Simulation summary

Fe1 Ta1 Te2 in #156 | rVV10 | density of states within about 0.2 eV of the Fermi level 0.513 states/eV per atom | mean Fermi velocity 1.786 10⁵ m/s | spin polarisation near the Fermi level -63.16 % | shear modulus (Hill average) 17.73 GPa | Young's modulus (Hill average) 47.36 GPa | elastic constant C11 136.0 GPa
Ga1 Ti1 Zn1, slab model of the (11-20) surface, ca. 8 Å thick | PBEsol | density of states within about 0.2 eV of the Fermi level 0.712 states/eV per atom
Ni1 Rh8 in #139, (110)-oriented surface, thickness t = 22.5 Å | r2SCAN | density of states within about 0.2 eV of the Fermi level 1.584 states/eV per atom
Ag1 Mg1 Pd1 Zr1 in #216, (110)-oriented surface, thickness t = 13.9 Å | r2SCAN+SOC | density of states within about 0.2 eV of the Fermi level 0.600 states/eV per atom
Bi1 Ca2 Pd2 in #127, (100)-oriented surface, thickness t = 11.6 Å | r2SCAN+rVV10+SOC (remark: doubtful) | density of states within about 0.2 eV of the Fermi level 0.412 states/eV per atom
B4 Hf1 Zr1 in #191, (11-20)-oriented surface, thickness t = 4.7 Å | HISS+SOC | density of states within about 0.2 eV of the Fermi level 0.277 states/eV per atom
CdO (cadmium(II) oxide) in #225, (001)-oriented surface, thickness t = 16.5 Å | PBEsol | density of states within about 0.2 eV of the Fermi level 0.224 states/eV per atom
Cr1 N1 Ta1 in #157, (10-10)-oriented surface, thickness t = 17.5 Å | r2SCAN (remark: doubtful: a missing or small moment may come from starting with too little spin, or none) | density of states within about 0.2 eV of the Fermi level 0.693 states/eV per atom
C1 Ge1 V2 in #160, (11-20)-oriented surface, thickness t = 8.8 Å | vdW-DF2 | density of states within about 0.2 eV of the Fermi level 0.793 states/eV per atom
CsCl-type ScZn, (110)-oriented surface, thickness t = 11.7 Å | LDA | density of states within about 0.2 eV of the Fermi level 1.031 states/eV per atom
Ni2 Si2 Yb1 in #139 | MS1 | density of states within about 0.2 eV of the Fermi level 0.588 states/eV per atom
YWC2 in Pnma, (110) surface, 4.3 Å film | PBEsol | density of states within about 0.2 eV of the Fermi level 0.297 states/eV per atom
MgHf2Ir3 in P4/mmm | LDA (remark: doubtful) | density of states within about 0.2 eV of the Fermi level 0.454 states/eV per atom
Bi2 Hf3 P2 Ti1 in #156, (11-20)-oriented surface, thickness t = 7.5 Å | PBEsol | density of states within about 0.2 eV of the Fermi level 0.648 states/eV per atom
Al5 Co1 Cu2 Rh2 in #38, (010)-oriented surface, thickness t = 6.3 Å | EV93 | density of states within about 0.2 eV of the Fermi level 0.419 states/eV per atom | spin polarisation near the Fermi level 3.17 % | largest spin moment on one atom 0.475 μB
MnAl6Si2 in P-62m | HSE06 | density of states within about 0.2 eV of the Fermi level 0.225 states/eV per atom